MACE-MPA-0 (machine-learned potential) gives PdIr$_{3}$Si$_{8}$ [Cmmm] a Voigt–Reuss–Hill shear modulus of 26.97 GPa, a VRH-averaged elastic modulus E of 77.01 GPa and a maximum zone-centre phonon frequency ω$_{max}$ of the modelled cell of 355.2 1/cm.
PBEsol predicts that LiCa [P4/mmm] has a mean atomic volume of 30.6 A^3/atom.
r²SCAN gives the (11$\bar{2}$0) surface of CdZnTe$_{2}$ [P3m1] (8.8 Å film) an EA of 3.39 eV.
TPSS predicts that Hf$_\text{Zr}$ in o-zirconium ruthenium phosphide (25% Hf) has a N(E) within ~0.4 eV of E$_{F}$ of 0.537 states/eV per atom.